{"compound": "GeS2 (germanium disulfide)", "system": "two-dimensional structure, +1.6% biaxial strain in its plane", "method": "SCAN", "remark": "doubtful: the result may have an error that comes from the set-up or the analysis; without LO-TO splitting", "highest optical phonon frequency at Γ [cm⁻¹]": 460}
{"compound": "trigonal Mg1 N1 Sb1 Si1", "space_group": "P3m1", "system": "+2% uniaxial strain along [0001]", "method": "DFT-PBEsol", "remark": "without LO-TO splitting", "highest optical phonon frequency at Γ [cm⁻¹]": 852}
{"compound": "rhombohedral C5 Hf4 W1", "space_group": "R-3m", "method": "SevenNet-0 (machine-learned potential)", "remark": "without LO-TO splitting", "highest optical phonon frequency at Γ [cm⁻¹]": 648}
{"compound": "tetragonal Ca1 Hf2 O6 Sn1", "space_group": "P4/mmm", "method": "DFT-PBEsol", "remark": "without LO-TO splitting", "highest optical phonon frequency at Γ [cm⁻¹]": 817}